{"compound": "NiZnAs", "space_group": "P4/nmm", "method": "HSE06 hybrid DFT", "calculated E_g [eV]": 0.00}
{"compound": "CaPdGa2Ge", "space_group": "I4mm", "method": "DFT (PBEsol)", "calculated E_g [eV]": 0.00}
{"compound": "WC-type tantalum(III) nitride", "system": "-2.4% biaxial strain in the (10-10) plane", "method": "DFT-LDA", "calculated E_g [eV]": 0.00, "experiment": "unstrained TaN (ε, hexagonal, P-62m): band gap = 0 eV (a metal, no gap)"}
{"compound": "Pd7Sn", "space_group": "Fm-3m", "method": "DFT-LDA", "calculated E_g [eV]": 0.00}
{"compound": "C4Cl2F6Te", "space_group": "C2/c, #15", "method": "AM05", "calculated E_g [eV]": 2.93}
{"compound": "WMo2S4Se2", "space_group": "P3m1, #156", "method": "r2SCAN+D3(BJ)", "calculated E_g [eV]": 0.74}
{"compound": "Sc4AuAg2Cd", "space_group": "R-3m, #166", "system": "+3% uniaxial strain along [0001], other dimensions held", "method": "SG4", "calculated E_g [eV]": 0.00}
{"compound": "Zr3Pd2Ni2P4", "space_group": "Pm, #6", "method": "HSE06 hybrid DFT", "calculated E_g [eV]": 0.00}
{"compound": "Hf3Zr3NiSb2", "space_group": "P-62m", "method": "HSE03+SOC", "calculated E_g [eV]": 0.00}
{"compound": "B3N", "space_group": "Cmmm, #65", "method": "HSE06 hybrid DFT", "calculated E_g [eV]": 0.00}
{"compound": "Co4Pd3Ni3", "space_group": "P3m1, #156", "method": "PBEsol+DMFT", "calculated E_g [eV]": 0.00}
{"compound": "Zn4Te2SSe", "space_group": "Cm", "method": "sX-LDA", "calculated E_g [eV]": 1.66}